a free-standing (112) film of 6 cation layers cut from tetragonal (P42/nmc) ZrO2 (indexed on a 3.6 × 3.6 × 5.2 Å cell, bare, held to its symmetry) was studied in one-shot HSE06 on r²SCAN+rVV10 orbitals and geometries (remark: not checked against measurements), where its energy of the crystal that it was cut from relative to the bulk monoclinic (P21/c) phase equals 96.6 meV per cation.
Within transition-state theory on r²SCAN+rVV10, the reaction [C4H9S]* + HfCl4 → Cl* + [C4H9S]HfCl3 at a full inhibitor layer of butanethiol (bound by BuSH + OH* → C4H9S* + H2O; 5.6 per nm²), less one molecule per cell, on Cu2O(100) with 5.6 bridging OH per nm² (a model of copper's native oxide) (1.43 nm² cell, gas at 10 Pa) (remark: not checked against measurements; from a constrained structure, not a true saddle; the true top may be higher; with estimated vibrations) is found to have a log10 of the net rate per site in s⁻¹, ignoring competing reactions (150 °C) of -20.1, a log10 of the net rate per site in s⁻¹, ignoring competing reactions (250 °C) of -16.3 and a log10 of the net rate per site in s⁻¹, ignoring competing reactions (350 °C) of -13.8.
aluminum (111) surface, bare before adsorption, with 10.9 × 10¹⁴ N atoms/cm² adsorbed (0.83 nm² supercell) was studied in RPBE//r²SCAN+rVV10 (remark: a rebuilt layer, which a real surface needn't reach; r2SCAN+rVV10 missed its lab check on level shifts), where its work function equals 3.79 eV and its change in work function from the unmodified surface equals -0.23 eV.
Within r²SCAN+rVV10, the 180° domain wall on (11-20) in wurtzite GaP (the armchair inversion boundary) is found to have a mean bond length of Ga (inside a domain) of 2.354 Å, a mean bond length of Ga (at the wall) of 2.349 Å and a mean bond length of Ga (at the moving wall's transition state) of 2.341 Å.
polar orthorhombic (Pca21) HfO2 with Ce on 12.5% of the cation sites ((001) film at 0% biaxial strain, one quasi-random Hf28Ce4O64 cell) was studied in r²SCAN+rVV10, where its mean Bader charge of Ce equals 2.41 e, its mean Bader charge of Hf equals 2.73 e and its mean Bader charge of O equals -1.35 e.
Within ωB97M-V//ωB97X-D3(BJ), the gas-phase dissociation Zr(OMe)4(OH2) → Zr(OMe)4 + H2O (remark: not checked against measurements) is found to have a bond dissociation energy at 0 K of 0.39 eV.
An O atom (bonded to 4 In; 3.49 Å from the defect) at an O vacancy (charge +2; the missing O was bonded to 3 In; nearest metals In at 2.4 Å, In at 2.6 Å, In at 2.8 Å, In at 3.8 Å and In at 3.9 Å) in amorphous In2O3 was studied in r2SCAN meta-GGA (remark: not checked against measurements; a learned potential made the glass; without the cell's charged background, about 0.2 eV higher per unit of positive charge; with the core hole its sign may differ), where its initial-state O 1s binding-energy shift (relative to its element's mean in the defect-free film) equals 0.75 eV and its initial-state O 1s binding-energy shift (relative to the same atom without the defect) equals 0.35 eV.
Interstitial Ni in Ta3N5 in Cmcm was studied in r2SCAN meta-GGA, where its Bader charge of the Ni atom (defect charge +4) equals 1.09 e, its Bader charge of the Ni atom (defect charge +3) equals 0.99 e, its Bader charge of the Ni atom (defect charge +2) equals 1.06 e, its Bader charge of the Ni atom (defect charge +1) equals 0.62 e and its Bader charge of the Ni atom (defect charge 0) equals 0.40 e.